We ran TASK on interstitial hydrogen near the interface between GeO2 and Ge(111) (6.2 Å into the Ge from interface 1, bonded to 2 Ge at charge +1, bonded to 1 Ge at charge -1) (remark: one site in one model; shallow levels aren't counted) and found that its stable charge with the Fermi level at the VBM of Ge is 1 e and its stable charge with the Fermi level at the CBM of Ge is -1 e. We ran r2SCAN meta-GGA on a single Ge vacancy in the near-interface region of SiO2 on (001)-oriented Ge (4.9 Å into the Ge from interface 1, at a site bonded to 4 Ge) (remark: one site in one model; shallow levels aren't counted) and found that its stable charge with the Fermi level at the VBM of Ge is -1 e and its stable charge with the Fermi level at the CBM of Ge is -2 e. We ran TASK on a single Ge vacancy in the near-interface region of Al2O3 on (001)-oriented Ge (3.3 Å into the Ge from interface 1, the upper (001) face of Ge against Al2O3, at a site bonded to 4 Ge) (remark: one site in one model; shallow levels aren't counted; includes a wider rearrangement of the stack; its rebonding leaves an atom further out short of a bond) and found that its stable charge with the Fermi level at the VBM of Ge is 0.00 e and its stable charge with the Fermi level at the CBM of Ge is -3 e.